First-principles data

Task: estimate the r2SCAN+rVV10 result for a short-circuited metal-ferroelectric-metal capacitor of P4mm BaTiO3(001) with SrO-terminated SrRuO3(001) as the metal (17 cation planes thick, ending in TiO2, cubic perovskite SrRuO3 strained to fit the film, abrupt single-domain model, with Al in place of all the outermost cations at its top interface, polarized toward the top interface, planes counted from the interface that the polarization points away from) (remark: not checked against measurements).
Answer: N(EF) in cation plane 7 8e-07 per eV per cation, N(EF) in cation plane 8 1.8e-08 per eV per cation, N(EF) in cation plane 9 8.3e-07 per eV per cation, N(EF) in cation plane 10 4.4e-08 per eV per cation, N(EF) in cation plane 11 9e-06 per eV per cation and N(EF) in cation plane 12 1.3e-06 per eV per cation

Q: What does r2SCAN+rVV10 give for a short-circuited TaN(111)/Ga0.67Sc0.33N(0001)/TaN(111) capacitor with a wurtzite film and N-terminated electrodes (8-cation-plane alloy film, zigzag-chain minority-cation order, TaN (rock salt) strained to match, abrupt contacts, single-domain state, planes indexed from the contact P points away from) (remark: not checked against measurements; the electrode is strained by up to 6.5%; an electrode reconstructed)?
A: The N(EF) in cation plane 7 is 0.0012 per eV per cation and the N(EF) in cation plane 8 is 0.013 per eV per cation.